DFT results

MACE-MPA-0 (machine-learned potential) gives TiCoCu intermetallic [I4mm] an elastic stiffness constant C44 of 82.19 GPa and a Poisson's ratio (Voigt–Reuss–Hill average) of 0.331.
SevenNet-0 (machine-learned potential) predicts that Hf4MgN2Se [P-6m2] has an elastic stiffness constant C44 of 36.40 GPa, a Poisson's ratio (Voigt–Reuss–Hill average) of 0.335, a polycrystalline longitudinal sound velocity of 4.045 km s⁻¹, a speed of sound (shear waves, polycrystal) of 2.013 km s⁻¹ and an elastic Debye temperature θ_D of 264.4 K.
r²SCAN predicts that K3SeF [Pm-3m] (on the lattice of K3TeF) has an elastic stiffness constant C44 of 10.49 GPa, a Poisson's ratio (Voigt–Reuss–Hill average) of 0.191, a polycrystalline longitudinal sound velocity of 3.706 km s⁻¹, a speed of sound (shear waves, polycrystal) of 2.291 km s⁻¹ and an elastic Debye temperature θ_D of 244.7 K.